Relaxed structures from a DFT study of these cases:
- N on O's site with added H near the interface of amorphous Al2O3 on amorphous In3GaZn2O8
- N on O's site near the interface of amorphous Al2O3 on amorphous In3GaZn2O8

They can include metastable forms and reference structures, such as a clean host or a free molecule. Learned potentials proposed many of the starting structures, and made any amorphous part.

A periodic cell (Al52Ga10HIn30NO157Zn20, charge +1, net moment 1 μB), relaxed in HSE06:
271
Lattice="11 0 0 0 11 0 0 0 26.1985" pbc="T T T"
O 0.322 10.065 0.208
O 7.534 9.471 0.251
In 8.242 3.524 0.396
O 5.528 7.184 0.602
In 2.578 3.759 0.654
Zn 6.917 0.229 0.8
Zn 3.595 0.345 0.769
O 9.245 5.17 1.016
Ga 5.739 5.305 1.037
O 5.996 3.205 1.143
In 3.465 7.47 1.089
O 1.315 7.719 1.138
In 9.38 9.097 1.078
O 3.869 5.228 1.412
In 0.097 6.023 1.407
Zn 0.057 2.425 1.609
O 9.187 2.258 1.708
O 3.271 9.677 1.741
O 3.307 2.04 1.92
Zn 1.335 9.713 1.943
O 1.054 3.978 2.27
O 5.855 0.134 2.437
O 9.463 7.494 2.404
O 0.869 0.798 2.562
O 8.861 10.501 2.582
O 6.531 5.675 2.745
Zn 8.472 5.73 2.71
In 5.359 2.136 2.772
O 3.926 7.273 3.145
Zn 4.133 5.183 3.407
Ga 10.336 0.096 3.485
Ga 2.351 1.533 3.467
Zn 8.882 2.713 3.535
O 0.577 6.511 3.61
O 0.255 9.446 3.631
In 4.274 9.448 3.564
O 7.167 1.961 3.948
O 9.445 4.499 4.011
Ga 10.212 7.742 4.109
In 7.267 10.701 4.146
O 4.731 3.515 4.188
O 6.146 8.938 4.184
O 3.512 0.335 4.292
In 0.653 4.443 4.298
Zn 2.326 7.108 4.283
O 10.041 1.477 4.609
In 6.441 6.916 4.558
O 2.673 5.275 4.822
O 1.777 2.576 4.877
O 8.55 7.146 5.001
O 2.96 8.696 5.233
Zn 1.204 9.495 5.363
In 6.326 2.891 5.605
O 8.81 10.17 5.606
O 6.87 4.998 5.655
O 10.847 8.113 5.898
Zn 4.334 0.489 6.034
O 6.348 0.485 5.993
In 8.97 4.994 6.037
In 3.134 3.854 6.159
O 0.109 4.851 6.276
O 5.219 6.98 6.276
In 9.155 1.048 6.471
Zn 1.178 1.586 6.514
O 4.534 2.377 6.59
O 8.122 2.952 6.748
In 8.877 8.404 6.825
O 1.201 10.652 6.86
Zn 0.385 6.569 7.039
In 3.898 8.255 7.117
Zn 5.889 5.484 7.276
O 10.611 2.004 7.489
O 9.355 6.422 7.633
O 4.323 10.29 7.627
O 2.143 2.837 7.741
O 1.8 7.739 7.855
O 4.195 4.715 8.038
O 7.202 8.761 8.008
In 6.452 10.764 7.993
Ga 0.94 9.44 8.181
O 8.363 0.574 8.397
In 4.046 2.558 8.65
In 7.8 2.776 8.839
O 10.2 9.156 8.793
O 5.967 1.729 8.942
O 6.837 4.832 8.904
In 0.378 2.981 9.087
Zn 8.653 5.597 9.238
O 4.362 8.002 9.238
O 9.453 3.836 9.713
Zn 2.307 7.488 9.8
O 1.859 9.624 9.789
In 3.964 10.12 9.843
In 6.566 8.169 9.893
O 3.267 1.119 9.98
In 4.856 5.259 9.961
In 9.276 0.087 10.17
O 6.055 10.193 10.182
O 10.902 1.291 10.329
Ga 10.147 8.065 10.33
O 1.787 3.755 10.409
O 8.506 7.197 10.411
O 0.531 6.924 10.602
Zn 1.474 0.28 10.705
O 4.6 3.324 10.711
Zn 5.977 1.667 10.934
O 7.98 1.676 10.893
O 3.198 6.263 11.088
O 5.989 6.53 11.137
Ga 2.962 2.625 11.371
O 9.85 9.526 11.515
In 1.349 5.336 11.792
In 9.208 2.983 11.88
O 3.687 9.55 12.013
Zn 7.848 6.409 12.15
N 1.951 1.307 12.27
In 4.462 7.507 12.289
O 10.855 3.991 12.431
H 3.868 4.433 12.355
O 7.923 4.54 12.596
O 5.287 1.243 12.679
O 6.199 8.578 12.718
O 3.094 4.085 12.814
Zn 5.49 10.355 12.796
Ga 9.895 8.972 13.302
O 9.971 1.463 13.37
O 8.655 7.602 13.496
Ga 0.776 1.427 13.69
O 0.6 8.366 13.712
In 2.438 9.429 13.679
O 0.948 5.646 13.962
O 3.401 7.522 14.012
Ga 5.868 2.037 14.214
O 5.629 3.886 14.197
Al 10.959 4.22 14.161
Al 7.481 4.219 14.275
O 7.659 2.43 14.486
Zn 3.802 4.357 14.592
In 7.099 8.536 14.6
O 1.343 10.943 14.607
O 6.341 10.497 14.682
O 0.981 2.916 14.757
O 9.416 9.943 14.823
Al 0.739 7.067 14.916
O 9.436 4.521 14.984
In 9.08 1.089 15.246
O 7.249 5.687 15.355
O 3.057 9.377 15.732
O 10.19 7.244 15.819
O 5.217 1.585 15.944
Al 8.95 5.962 15.931
Al 3.622 7.633 15.871
O 4.031 5.786 15.965
O 5.613 7.689 15.954
O 1.891 6.879 16.203
Al 6.12 0.076 16.312
O 3.019 3.545 16.311
Al 9.767 8.952 16.292
Al 1.827 10.52 16.311
Al 5.758 5.872 16.418
Al 1.193 2.65 16.54
O 8.073 8.479 16.612
O 10.365 2.094 16.673
Al 2.336 5.218 16.748
O 7.798 0.418 16.813
O 2.037 1.156 16.899
O 0.275 9.713 16.948
Al 4.542 2.867 17.01
O 0.641 4.334 17.044
O 5.73 4.186 17.231
Al 9.758 3.588 17.427
O 5.479 9.85 17.399
O 8.873 5.163 17.508
Al 6.536 8.289 17.497
O 8.029 2.896 17.854
O 3.821 7.76 17.875
O 6.614 6.422 17.97
Al 7.258 4.473 18.122
O 2.573 10.266 18.214
Al 7.889 1.243 18.373
Al 4.071 9.411 18.355
O 4.178 2.043 18.49
O 2.516 5.326 18.487
Al 2.51 1.141 18.741
Al 0.809 9.633 18.691
O 1.403 2.6 18.807
Al 2.688 6.987 18.983
Al 1.078 4.395 19.124
O 6.438 0.628 19.177
O 10.183 3.517 19.204
O 1.304 8.019 19.183
O 6.796 8.565 19.25
O 10.135 9.118 19.296
O 9.315 0.905 19.37
O 0.006 5.778 19.461
O 0.779 0.236 19.561
Al 10.867 1.874 19.558
Al 7.186 6.835 19.704
O 7.481 4.775 19.874
Al 10.636 7.464 19.929
Al 5.046 1.566 20
Al 9.406 5.071 19.982
O 8.896 6.839 20.044
O 4.501 9.39 20.142
Al 6.345 10.019 20.301
Al 9.452 10.38 20.276
O 3.318 0.9 20.422
O 3.409 6.807 20.574
O 1.809 4.342 20.922
O 5.904 6.42 20.878
O 5.888 2.867 20.98
O 7.941 10.247 21.069
O 0.424 1.929 21.285
Al 6.106 4.667 21.336
Al 4.802 7.796 21.31
O 5.539 0.398 21.398
Al 0.931 0.216 21.479
Al 3.759 10.495 21.497
O 9.812 4.659 21.648
O 0.119 7.449 21.639
O 2.04 9.842 21.551
Al 2.916 5.526 21.668
O 10.382 10.441 21.746
O 6.139 8.826 21.959
Al 1.343 3.123 22.108
O 4.332 4.597 22.225
Al 6.486 1.709 22.314
Al 1.665 8.18 22.399
Al 0.081 5.78 22.54
O 3.594 8.315 22.584
O 8.141 2.319 22.701
Al 7.521 9.608 22.657
O 7.151 4.878 22.838
O 1.857 6.335 22.819
O 2.73 2.439 23.024
Al 8.791 4.125 22.994
O 0.61 4.075 23.346
O 3.946 10.939 23.299
O 0.989 0.438 23.435
Al 10.409 10.014 23.436
Al 4.116 3.414 23.525
O 8.937 8.921 23.469
O 6.999 0.109 23.564
O 5.555 2.396 23.696
O 9.774 5.905 23.771
Al 2.618 0.879 23.887
O 0.703 8.826 23.864
O 4.968 6.47 24.069
Al 6.507 5.785 24.237
Al 4.101 7.934 24.212
Al 8.521 1.526 24.263
Al 5.381 10.827 24.341
Al 9.201 7.399 24.415
O 9.802 0.334 24.567
O 9.319 3.372 24.609
O 7.508 7.136 24.837
O 5.346 9.123 24.81
Al 0.051 3.842 24.975
O 3.989 3.395 25.308
O 2.776 8.062 25.346
Al 0.502 0.601 25.359
O 2.319 0.615 25.559
Al 5.664 2.589 25.595
O 6.567 4.639 25.585
Al 0.976 8.416 25.622
O 7.435 1.799 25.651
O 5.166 0.77 25.833
O 10.218 7.783 25.795
Al 6.501 8.229 25.814
O 0.428 2.32 25.854
O 1.006 4.932 25.981

A periodic cell (Al52Ga10HIn30NO157Zn20), relaxed in HSE06:
271
Lattice="11 0 0 0 11 0 0 0 26.1985" pbc="T T T"
O 7.537 9.468 0.246
O 0.326 10.062 0.206
In 8.24 3.521 0.398
O 5.528 7.184 0.608
In 2.58 3.749 0.662
Zn 6.926 0.228 0.804
Zn 3.596 0.339 0.771
O 9.246 5.165 1.018
Ga 5.739 5.301 1.043
O 5.99 3.192 1.139
In 3.461 7.465 1.093
O 1.31 7.712 1.135
In 9.381 9.092 1.082
O 3.869 5.221 1.415
In 0.102 6.008 1.415
Zn 0.057 2.402 1.618
O 9.184 2.255 1.708
O 3.268 9.671 1.745
O 3.3 2.03 1.922
Zn 1.331 9.715 1.953
O 1.052 3.963 2.271
O 5.861 0.128 2.431
O 9.464 7.486 2.397
O 0.868 0.787 2.583
O 8.863 10.497 2.583
O 6.537 5.67 2.743
Zn 8.477 5.718 2.721
In 5.358 2.127 2.776
O 3.919 7.264 3.144
Zn 4.131 5.173 3.421
Ga 10.329 0.079 3.519
Ga 2.354 1.53 3.485
Zn 8.879 2.705 3.541
O 0.572 6.49 3.599
O 0.254 9.433 3.637
In 4.265 9.437 3.576
O 7.162 1.959 3.948
O 9.447 4.489 4.019
Ga 10.209 7.726 4.105
O 4.739 3.507 4.184
O 6.141 8.935 4.198
In 7.264 10.702 4.159
O 3.54 0.341 4.288
In 0.654 4.424 4.309
Zn 2.316 7.092 4.282
O 10.036 1.478 4.62
In 6.444 6.903 4.568
O 2.667 5.26 4.827
O 1.776 2.57 4.893
O 8.548 7.14 4.992
O 2.934 8.688 5.218
Zn 1.183 9.482 5.396
In 6.317 2.879 5.62
O 8.835 10.175 5.591
O 6.874 4.99 5.664
O 10.84 8.091 5.886
Zn 4.349 0.491 6.044
O 6.378 0.507 6.008
In 8.968 4.974 6.056
In 3.123 3.879 6.215
O 5.165 6.915 6.23
O 0.111 4.857 6.28
In 9.153 1.049 6.495
Zn 1.169 1.597 6.548
O 4.517 2.378 6.605
O 8.114 2.95 6.76
In 8.889 8.405 6.823
O 1.163 10.659 6.877
Zn 0.374 6.572 7.062
In 3.892 8.224 7.092
Zn 5.873 5.467 7.292
O 10.595 2.046 7.499
O 9.35 6.413 7.64
O 4.358 10.236 7.561
O 2.119 2.85 7.765
O 1.778 7.762 7.86
O 4.173 4.71 8.046
O 7.192 8.739 7.954
In 6.457 10.753 8.013
Ga 0.931 9.478 8.235
O 8.372 0.564 8.42
In 4.01 2.518 8.688
O 10.179 9.153 8.792
O 5.968 1.718 8.948
In 7.777 2.783 8.858
O 6.818 4.832 8.908
In 0.361 3.019 9.116
Zn 8.632 5.594 9.248
O 4.408 7.967 9.174
O 9.424 3.84 9.733
O 3.315 0.954 9.819
Zn 2.202 7.518 9.811
In 6.553 8.111 9.834
O 1.829 9.612 9.848
In 3.974 10.024 9.815
In 4.753 5.256 10
In 9.292 0.127 10.211
O 6.074 10.131 10.181
O 10.935 1.304 10.334
Ga 10.095 8.091 10.345
O 1.734 3.885 10.399
O 8.469 7.196 10.412
Zn 1.614 0.46 10.674
O 4.541 3.296 10.688
O 0.457 6.947 10.656
Zn 5.915 1.659 10.931
O 7.958 1.69 10.914
O 3.153 6.368 11.029
O 5.967 6.499 11.127
O 9.799 9.534 11.538
Ga 2.91 3.01 11.583
In 9.19 2.992 11.905
In 1.32 5.427 11.889
O 3.715 9.53 12.033
Zn 7.809 6.434 12.17
N 2.216 1.403 12.308
In 4.455 7.462 12.293
O 10.835 3.982 12.467
H 3.042 0.961 12.7
O 5.324 1.197 12.697
O 7.946 4.573 12.657
O 6.205 8.504 12.753
Zn 5.534 10.301 12.776
O 2.893 4.325 12.854
O 10.043 1.418 13.324
Ga 9.893 8.981 13.319
O 8.674 7.595 13.528
Ga 0.867 1.458 13.602
In 2.442 9.387 13.676
O 0.588 8.383 13.772
O 0.787 5.7 14.026
O 3.4 7.493 14.023
Ga 5.901 2.012 14.219
Al 10.932 4.207 14.195
O 5.662 3.857 14.262
Al 7.493 4.204 14.317
Zn 3.853 4.508 14.406
O 7.704 2.404 14.453
In 7.105 8.512 14.622
O 1.381 10.955 14.561
O 6.346 10.466 14.685
O 0.939 2.89 14.768
O 9.414 9.947 14.844
Al 0.698 7.096 14.994
O 9.433 4.458 15.114
In 9.155 1.09 15.221
O 7.265 5.683 15.393
O 3.05 9.36 15.739
O 5.246 1.568 15.944
O 10.166 7.261 15.907
Al 3.624 7.62 15.875
O 4.042 5.77 15.95
Al 8.951 5.958 15.991
O 5.609 7.676 15.969
O 1.902 6.866 16.225
Al 6.149 0.062 16.309
O 3.009 3.53 16.3
Al 9.742 8.979 16.329
Al 1.822 10.526 16.271
Al 5.757 5.859 16.434
Al 1.22 2.645 16.529
O 8.051 8.502 16.64
O 10.384 2.065 16.706
Al 2.366 5.189 16.723
O 7.827 0.417 16.796
O 2.053 1.143 16.887
O 0.279 9.728 16.938
Al 4.537 2.869 16.968
O 0.642 4.325 17.051
O 5.728 4.183 17.25
Al 9.77 3.595 17.386
O 5.483 9.852 17.406
Al 6.517 8.283 17.51
O 8.881 5.179 17.58
O 8.036 2.901 17.832
O 3.832 7.757 17.88
O 6.608 6.419 17.987
Al 7.256 4.464 18.137
O 2.577 10.268 18.224
Al 7.906 1.246 18.349
Al 4.068 9.412 18.35
O 4.195 2.04 18.463
O 2.527 5.316 18.472
Al 2.533 1.145 18.719
Al 0.819 9.639 18.677
O 1.419 2.589 18.803
Al 2.682 6.977 18.965
Al 1.078 4.388 19.092
O 6.457 0.634 19.168
O 10.195 3.515 19.185
O 1.306 8.021 19.171
O 6.791 8.562 19.261
O 10.133 9.118 19.274
O 9.316 0.908 19.368
Al 10.874 1.872 19.535
O 0.021 5.781 19.456
O 0.77 0.226 19.562
Al 7.188 6.833 19.71
O 7.474 4.77 19.888
Al 9.413 5.068 19.947
Al 10.64 7.465 19.915
Al 5.059 1.575 19.976
O 8.9 6.837 20.038
O 4.502 9.395 20.142
Al 6.351 10.027 20.292
Al 9.46 10.381 20.264
O 3.329 0.912 20.407
O 3.405 6.808 20.561
O 1.81 4.338 20.911
O 5.904 6.425 20.887
O 5.886 2.869 20.977
O 7.948 10.24 21.062
O 0.424 1.925 21.274
Al 6.109 4.669 21.334
Al 4.797 7.803 21.301
O 5.545 0.404 21.385
Al 0.93 0.213 21.466
Al 3.767 10.515 21.481
O 9.811 4.662 21.628
O 0.122 7.458 21.628
O 2.053 9.85 21.553
Al 2.913 5.524 21.654
O 10.386 10.431 21.739
O 6.133 8.831 21.963
Al 1.342 3.122 22.095
O 4.329 4.6 22.223
Al 6.484 1.713 22.308
Al 1.668 8.178 22.393
Al 0.076 5.779 22.519
O 3.591 8.293 22.587
Al 7.522 9.608 22.649
O 8.142 2.32 22.696
O 7.151 4.876 22.841
O 1.849 6.327 22.807
O 2.728 2.437 23.019
Al 8.798 4.132 22.985
O 0.6 4.067 23.337
O 3.951 10.94 23.288
O 0.987 0.435 23.433
Al 10.411 10.011 23.43
Al 4.113 3.415 23.523
O 8.937 8.919 23.463
O 6.996 0.106 23.558
O 5.554 2.4 23.692
O 9.767 5.907 23.753
Al 2.619 0.875 23.88
O 0.706 8.823 23.861
O 4.964 6.455 24.09
Al 6.509 5.778 24.242
Al 4.099 7.921 24.214
Al 8.525 1.53 24.259
Al 5.382 10.818 24.336
Al 9.2 7.399 24.408
O 9.802 0.332 24.56
O 9.32 3.372 24.605
O 7.507 7.135 24.835
O 5.342 9.116 24.809
Al 0.056 3.829 24.972
O 3.986 3.389 25.306
O 2.774 8.055 25.348
Al 0.505 0.594 25.353
O 2.323 0.608 25.552
O 7.437 1.796 25.645
Al 5.661 2.579 25.594
O 6.573 4.639 25.593
Al 0.974 8.412 25.622
O 5.166 0.763 25.827
O 10.215 7.785 25.787
Al 6.5 8.225 25.815
O 0.424 2.309 25.855
O 1.008 4.92 25.979

A periodic cell (Al52Ga10In30O158Zn20), relaxed in r2SCAN:
270
Lattice="11 0 0 0 11 0 0 0 26.1985" pbc="T T T"
O 7.537 9.481 0.249
O 0.33 10.081 0.176
In 8.186 3.505 0.509
O 5.491 7.17 0.572
In 2.562 3.752 0.685
Zn 3.585 0.386 0.807
Zn 6.965 0.25 0.869
O 9.274 5.166 0.926
Ga 5.717 5.289 1.03
In 3.427 7.492 1.08
O 1.289 7.733 1.105
In 9.393 9.114 1.137
O 5.98 3.168 1.168
O 3.853 5.242 1.408
In 0.143 5.984 1.447
Zn 0.038 2.391 1.666
O 3.256 9.693 1.704
O 9.167 2.264 1.804
O 3.285 2.055 1.937
Zn 1.321 9.781 1.948
O 1.034 3.985 2.26
O 5.838 0.152 2.432
O 9.504 7.453 2.385
O 0.834 0.786 2.634
O 8.881 10.549 2.623
O 6.603 5.644 2.667
Zn 8.539 5.695 2.674
In 5.331 2.144 2.861
O 3.955 7.317 3.123
Zn 4.166 5.272 3.403
Ga 2.33 1.53 3.498
In 4.351 9.499 3.522
O 0.636 6.51 3.615
O 0.244 9.415 3.594
Ga 10.305 0.064 3.704
Zn 8.951 2.717 3.666
O 7.2 1.967 3.96
O 9.551 4.537 4.036
Ga 10.264 7.728 4.113
O 6.25 8.955 4.082
O 4.763 3.612 4.23
In 7.313 10.738 4.215
O 3.597 0.403 4.271
Zn 2.379 7.182 4.33
In 0.727 4.457 4.361
In 6.517 6.929 4.459
O 10.142 1.553 4.767
O 2.678 5.339 4.793
O 1.837 2.62 4.909
O 8.611 7.192 4.989
O 3.069 8.779 5.247
Zn 1.304 9.504 5.268
O 6.936 4.943 5.586
O 8.987 10.252 5.564
In 6.473 2.813 5.711
O 10.987 8.099 5.88
O 6.37 0.456 6.044
In 3.395 3.908 6.025
In 8.995 5.065 6.037
Zn 4.354 0.442 6.06
O 5.262 6.998 6.12
O 0.196 4.826 6.518
Zn 1.339 1.651 6.596
O 4.617 2.312 6.604
O 0.88 10.768 6.619
In 9.472 0.997 6.732
O 8.383 2.974 6.758
In 8.917 8.5 6.843
Zn 5.975 5.568 7.167
Zn 0.434 6.697 7.158
In 4.051 8.274 7.167
O 9.366 6.5 7.556
O 2.253 3.048 7.655
O 4.247 10.36 7.734
O 4.307 4.746 7.874
O 10.938 1.894 8.046
O 1.951 7.898 7.957
O 7.205 8.949 7.994
Ga 0.894 9.512 8
In 6.442 10.928 8.134
O 8.399 0.744 8.533
In 0.484 3.907 8.519
In 4.104 2.698 8.645
O 10.246 8.958 8.587
In 7.887 2.904 8.823
O 6.907 4.938 8.82
O 5.955 1.851 9.055
O 4.76 7.582 9.076
Zn 8.597 5.87 9.19
O 1.565 10.353 9.448
O 9.626 4.223 9.557
Zn 0.838 1.109 9.654
In 4.967 5.542 9.771
Zn 2.356 7.631 9.91
In 6.642 8.329 9.917
In 3.575 10.493 9.896
O 2.894 1.568 10.154
O 5.63 10.226 10.239
Ga 10.246 8.234 10.33
O 8.582 7.355 10.435
O 4.54 3.642 10.64
O 1.31 3.891 10.578
O 0.582 6.975 10.576
In 8.634 0.164 10.782
O 7.928 2.442 10.893
O 10.518 1.531 11.024
O 3.255 6.178 10.97
Zn 6.027 2.439 11.06
Ga 2.873 3.071 11.302
O 6.18 6.556 11.265
O 3.107 8.927 11.322
In 9.563 3.498 11.55
O 10.318 9.544 11.583
In 1.469 5.565 11.893
In 4.499 7.469 12.127
Zn 7.986 6.518 12.181
Zn 5.7 10.616 12.236
O 1.78 0.386 12.575
O 5.763 1.441 12.615
Ga 0.166 1.299 12.73
O 5.876 8.837 12.817
O 2.692 3.974 12.919
O 8.445 4.747 12.893
O 2.998 1.035 13.107
O 10.808 3.026 13.302
In 2.414 9.325 13.327
O 8.624 7.859 13.428
Ga 9.915 9.298 13.372
O 3.828 10.925 13.37
O 10.045 0.244 13.622
O 0.369 5.746 13.716
O 3.307 7.389 13.795
Zn 4.149 4.272 14.009
O 0.566 8.614 14.041
O 5.899 3.721 14.221
Ga 6.19 1.788 14.325
Al 7.691 4.146 14.41
Al 10.832 4.271 14.518
In 7.064 8.716 14.484
O 7.944 2.357 14.679
O 6.616 10.754 14.768
Al 0.626 7.062 14.865
O 9.117 9.653 15.188
In 9.151 0.801 15.402
O 9.366 4.423 15.529
O 7.247 5.581 15.492
O 2.924 9.223 15.547
Al 3.562 7.509 15.619
O 4.058 5.581 15.69
O 1.618 0.89 15.811
O 0.889 4.095 15.928
O 5.585 7.604 15.883
O 1.923 6.672 15.956
O 10.247 7.075 15.983
O 5.388 1.535 16.099
Al 8.753 6.146 16.309
Al 1.831 10.296 16.308
Al 6.228 0.033 16.444
O 3.041 3.23 16.38
Al 2.441 4.975 16.397
Al 5.693 5.745 16.359
Al 1.291 2.417 16.515
Al 9.737 8.716 16.488
O 10.374 2.072 16.69
O 8.148 7.915 16.874
O 0.272 9.6 16.977
O 7.888 0.226 17.061
Al 4.551 2.727 17.063
Al 9.47 3.512 17.222
O 5.606 4.12 17.321
O 5.476 9.727 17.343
Al 6.461 8.121 17.479
O 3.688 7.717 17.746
O 8.782 5.143 17.824
O 7.903 2.843 17.905
O 6.425 6.308 18.031
O 2.622 10.436 18.026
Al 7.09 4.43 18.23
O 2.267 5.214 18.197
Al 4.022 9.35 18.26
Al 7.836 1.2 18.491
O 1.422 2.419 18.451
O 4.117 1.911 18.576
Al 0.718 9.606 18.704
Al 2.558 6.871 18.795
Al 2.531 1.059 18.983
O 10.32 3.51 18.985
O 1.26 8.008 19.13
O 6.363 0.563 19.204
Al 1.044 4.352 19.187
O 6.695 8.495 19.239
O 10.068 9.128 19.312
O 9.295 0.914 19.45
Al 10.855 1.816 19.4
O 0.816 0.201 19.511
O 0.01 5.777 19.462
Al 7.108 6.794 19.729
Al 9.343 5.057 19.819
Al 10.563 7.452 19.931
O 7.396 4.714 19.954
O 8.837 6.823 20
Al 5.017 1.502 20.09
O 4.383 9.358 20.066
Al 6.263 9.945 20.292
Al 9.383 10.369 20.336
O 3.341 6.692 20.388
O 3.228 0.878 20.604
O 1.845 4.216 20.823
O 5.829 6.371 20.887
O 5.869 2.787 21.017
O 0.463 1.943 21.119
O 7.863 10.186 21.072
Al 4.704 7.733 21.198
O 5.467 0.308 21.414
Al 6.065 4.613 21.359
Al 0.915 0.231 21.54
O 9.761 4.63 21.526
O 1.958 9.79 21.521
Al 2.892 5.474 21.575
O 0.015 7.473 21.631
Al 3.705 10.38 21.578
O 10.345 10.472 21.768
O 6.035 8.773 21.884
Al 1.321 3.074 22.108
O 4.301 4.572 22.168
Al 6.467 1.62 22.384
Al 1.58 8.166 22.38
Al 10.991 5.758 22.472
O 3.541 8.261 22.506
O 8.13 2.272 22.696
O 1.785 6.285 22.677
Al 7.391 9.551 22.663
O 7.113 4.852 22.836
Al 8.766 4.126 22.943
O 2.741 2.501 23.024
O 0.524 4.05 23.288
O 3.887 10.888 23.345
O 1.026 0.57 23.367
O 8.835 8.871 23.436
Al 10.279 9.953 23.443
O 6.882 0.053 23.533
Al 4.122 3.463 23.552
O 5.536 2.406 23.703
O 9.687 5.888 23.688
O 0.657 8.861 23.829
Al 2.639 0.956 23.912
O 4.899 6.388 24.019
Al 6.461 5.748 24.246
Al 4.075 7.881 24.169
Al 8.607 1.633 24.308
Al 9.137 7.359 24.424
Al 5.327 10.779 24.396
O 9.802 0.329 24.526
O 9.292 3.386 24.573
O 7.451 7.104 24.842
O 5.34 9.056 24.765
Al 0.019 3.846 24.979
O 3.976 3.396 25.32
O 2.732 8.049 25.268
Al 0.492 0.611 25.358
O 2.3 0.679 25.57
Al 5.656 2.581 25.615
O 6.522 4.585 25.569
Al 0.941 8.425 25.61
O 7.453 1.78 25.657
O 10.18 7.819 25.741
O 5.142 0.768 25.837
Al 6.495 8.229 25.847
O 0.326 2.313 25.861
O 1.02 4.94 25.924
